Computed values

[derived from Berry phases under strain for piezoelectricity (r²SCAN+U, with HSE06's ε∞)] triclinic MgNiP₂O₇ in #1: piezoelectric sensing figure of merit of a clamped film = 11.3 GV/m